{"formula": "BiOI", "case": "freestanding sheet", "xc": "LDA", "mean electron effective mass [electron masses]": 0.17}
{"formula": "As2O3", "sg": "P-421c", "xc": "HSE06", "theoretical smallest direct gap [eV]": 4.253, "hole mass (harmonic mean over directions) [m_e]": 2.008, "lab value": "As2O3 (monoclinic, P21/c): band gap = 4.0 eV"}
{"formula": "CoZr4N5", "sg": "I4/m", "xc": "LDA (VWN)", "remark": "not the ground state", "density of states within about 0.2 eV of the Fermi level [states/eV per atom]": 0.331, "spin polarisation near the Fermi level [%]": -25.12, "largest spin moment on one atom [μB]": 2.047}
{"formula": "Ga4S4SeTe", "sg": "C2/m", "xc": "r2SCAN", "theoretical band gap [eV]": 0.0}